First-principles data

Within transition-state theory on r2SCAN+rVV10, the reaction O-H* + Mo(PhEt)2 → O-Mo(PhEt)(PhEt·H)* (Mo(PhEt)2 = bis(ethylbenzene)molybdenum) at a full inhibitor layer of trimethoxy(propyl)silane (bound by Si(nPr)(OMe)3 + H* → SiC5H13O2* + CH4O; 2.8 per nm²) on a-SiO$_2$ with an OH site density of 4.1 sites/nm² (1.45 nm² supercell, gas pressure 10 Pa) (remark: not checked against measurements; an unconfirmed saddle; one patch of a glass that a learned potential made; the slab has a lower form; with estimated vibrations) is found to have a log10 of the prefactor of the reaction from the adsorbed state in s⁻¹ (250 °C) of 12.7 and a log10 of the rate constant of the reaction from the adsorbed state in s⁻¹ (250 °C) of -26.5. Within transition-state theory on r2SCAN+rVV10, the reaction Hf(OtBu)4 → Hf(OtBu)3* + OtBu* (Hf(OtBu)4 = tetrakis(tert-butoxo)hafnium) at a full inhibitor layer of ethanol (bound by EtOH → C2H5O* + ½ H2; 6.7 per nm²), less one molecule per cell, on bare W(110) surface (1.48 nm² supercell, gas pressure 10 Pa) (remark: not checked against measurements; a higher saddle may lie on the way; an inhibitor lifts off the surface, over an unknown barrier; from a constrained structure, not a true saddle; includes a rearrangement of the surface; the inhibitors move aside, over an unknown barrier; the reference layer relaxed to a lower form; with estimated vibrations) is found to have a log10 of the prefactor of the reaction from the adsorbed state in s⁻¹ (250 °C) of 9.8 and a log10 of the rate constant of the reaction from the adsorbed state in s⁻¹ (250 °C) of -9.0.